DFT results

crystal; space group; case; method; remark; result
trigonal divanadium nitride; P-31m; chromium diffusion via vacancies, on V's site, paired with a vacancy of V; r²SCAN; "not checked against measurements; activation energies built on it missed their lab check"; "migration energy in the (001) plane 2.42 eV; Em (3D), upper bound 2.66 eV; highest saddle-point energy for solute jumps, relative to the most stable solute–vacancy pair 2.29 eV"
monoclinic HfO2; P21/c; C on O's site next to Zr on Hf's site, charge +3, spin 1/2, on the O site with 3 Hf at a mean 2.08 Å, about C1 symmetry, nucleus: Hf with 6 O at 2.06 to 2.19 Å and 1 C at 2.31 Å, 2.31 Å from the atom with the most spin; HSE06; -; "Voronoi atomic spin population ρ 0.090 electrons; local s-channel spin population (PAW-sphere projection) 0.001 electrons; Np↑ − Np↓ in the atom's PAW sphere 0.006 electrons; Nd↑ − Nd↓ in the atom's PAW sphere 0.076 electrons"
Ge(100)(2×1) with 0.5 ML OH and 0.5 ML H paired on each dimer, with OH confined to one side of the row; -; "Cl atom (bonded to Ge of the surface; accepting an H bond from O) of reacted HfCl4 (split into Cl3HHfO (with OH from the slab, on O) and Cl (on Ge)), coverage 0.78 per nm²"; r²SCAN on r²SCAN+rVV10 geometries; other products may be lower; "ground-state QTAIM charge of Cl -0.55 e; final-state partial charge on Cl from Bader analysis, including the charge of the core hole 0.07 e; increase in the adsorbate's Bader electron population with the core hole (an overestimate of the charge transfer) 0.31"
transition state for conversion of Ta(CH3O)2Cl3 and CH3OH into Ta(CH3O)3Cl2 and HCl by homogeneous vapor-phase protonolysis; -; singlet path; ωB97X-D3(BJ); -; "r(H–Cl) for the bond being formed 1.37 Å; MBO(H···Cl) for the bond being formed 0.76"